Simulation summary

| Compound | Symmetry | System | Functional | Remark | Result |
|---|---|---|---|---|---|
| monoclinic zirconium(IV) oxide | P2$_{1}$/c, No. 14 | Cd-for-Zr substitution (CdZr), charge -2, atom: Zr with 7 O at 1.96 to 2.31 Å, 3.9 Å from the defect | PBEsol ΔSCF on r2SCAN geometries | such values missed their lab check, which had only other elements | core-level Zr 3d binding-energy shift (relative to the perfect crystal) -0.52 eV |
| TiN(001)–amorphous ZrO$_{2}$–TiN(001) junction with O added at an areal density of 5.2 nm⁻² | - | Zr atom (bonded to 6 O at 1.91 to 2.21 Å; 3.2 Å into the amorphous ZrO2 from the electrode's outer plane) in a stack | r2SCAN ΔSCF | atoms' shifts narrowly missed their lab check; one small model of the interface; the shift's zero is unsure by a few tenths of an eV | core-level Zr 3d binding-energy shift (relative to the mean line 3 to 5.5 Å from the metal in the amorphous ZrO2) -0.50 eV |
| amorphous ZrO2 on amorphous Al2O3 | - | Zr atom (bonded to 5 O at 1.97 to 2.29 Å; 2.1 Å from the defect's centre; 0.4 Å into the amorphous ZrO2 from the interface) at an O vacancy (charge 0; 0.3 Å into the amorphous Al2O3 from the interface) in a stack | PBEsol ΔSCF on HSE06 geometries | atoms' shifts narrowly missed their lab check; one small model of the interface | core-level Zr 3d binding-energy shift (relative to the mean line inside the amorphous ZrO2 without the defect) -0.74 eV; initial-state part of the Zr 3d shift (relative to the mean line inside the amorphous ZrO2 without the defect) -0.50 eV; final-state (screening) part of the Zr 3d shift (relative to the mean line inside the amorphous ZrO2 without the defect) -0.24 eV |
| α-quartz silicon(IV) oxide | P3$_{2}$21, No. 154 | Zr-Li pair ($\mathrm{Zr_{Si}}$–$\mathrm{Li_{i}}$), charge +1, atom: Zr with 4 O at 1.91 to 1.99 Å, part of the defect | PBEsol ΔSCF on r2SCAN geometries | such values missed their lab check, which had only other elements | core-level Zr 3d binding-energy shift (relative to Zr on Si's site at charge 0) 1.25 eV |
| orthorhombic Hf0.5Zr0.5O2(100) on amorphous SiO2 | - | Zr atom (bonded to 7 O at 1.97 to 2.67 Å; 2.6 Å from the defect's centre; 1.2 Å into the orthorhombic Hf0.5Zr0.5O2 from the interface) at interstitial H (charge +1; 0.4 Å into the orthorhombic Hf0.5Zr0.5O2 from the interface) in a stack | r2SCAN ΔSCF on HSE06 geometries | atoms' shifts narrowly missed their lab check; one small model of the interface; the alloy is an ordered stand-in | core-level Zr 3d binding-energy shift (relative to the same atom without the defect) 0.44 eV |
| ordered Hf$_{0.5}$Zr$_{0.5}$O$_{2}$ | Pc, No. 7 | F-for-O substitution (FO), polar orthorhombic phase, Hf and Zr in alternate (001) planes, charge +1, on the O site with 2 Hf at 2.04 to 2.13 Å and 1 Zr at 2.17 Å, atom: Zr with 6 O at 2.03 to 2.25 Å and 1 F at 2.32 Å, 2.3 Å from the defect | r2SCAN ΔSCF | such values missed their lab check, which had only other elements | core-level Zr 3d binding-energy shift (relative to the perfect crystal) 0.28 eV; initial-state part of the Zr 3d shift (relative to the perfect crystal) 0.26 eV; final-state (screening) part of the Zr 3d shift (relative to the perfect crystal) 0.02 eV |
| (001)-oriented monoclinic ZrO$_{2}$ on amorphous SiO$_{2}$ | - | Zr atom (bonded to 6 O at 1.91 to 2.22 Å; 1.7 Å into the monoclinic ZrO2 from the interface) in a stack | r2SCAN ΔSCF on HSE06 geometries | atoms' shifts narrowly missed their lab check; one small model of the interface | core-level Zr 3d binding-energy shift (relative to the mean line inside the monoclinic ZrO2) -0.27 eV |
| Hf$_{0.5}$Zr$_{0.5}$O$_{2}$-on-SiO$_{2}$ dielectric stack on the (001) surface of silicon | - | Zr atom (bonded to 6 O at 1.98 to 2.39 Å; 3.7 Å into the amorphous Hf0.5Zr0.5O2 from the SiO2/Hf0.5Zr0.5O2 interface nearest the channel's lower face) in a stack | PBEsol ΔSCF on HSE06 geometries | atoms' shifts narrowly missed their lab check; one small model of the interface; a final state kept from drawing electrons into an empty level | core-level Zr 3d binding-energy shift (relative to the mean line inside the amorphous Hf0.5Zr0.5O2) -0.23 eV; initial-state part of the Zr 3d shift (relative to the mean line inside the amorphous Hf0.5Zr0.5O2) -0.25 eV; final-state (screening) part of the Zr 3d shift (relative to the mean line inside the amorphous Hf0.5Zr0.5O2) 0.02 eV |
| bixbyite diindium trioxide | - | Zr-O pair ($\mathrm{Zr_{In}}$–$\mathrm{O_{i}}$), charge +1, on the In site with 6 O at 2.13 to 2.23 Å, atom: Zr with 7 O at 2.09 to 2.21 Å, part of the defect | PBEsol ΔSCF on r2SCAN geometries | such values missed their lab check, which had only other elements | core-level Zr 3d binding-energy shift (relative to Zr on In's site at charge +1) -0.15 eV |